Simulation summary

formula; symmetry; functional; bulk modulus [GPa]
Mg2RhAg; P4/mmm; r2SCAN; 91
Li-Mg-Pt-Al compound LiMgPtAl; P4/nmm; r2SCAN; 96
palladium zinc silicide (Pd16ZnSi15); Cm; r2SCAN; 161
β-Sr2CrO4; Pna21; r²SCAN+U; 71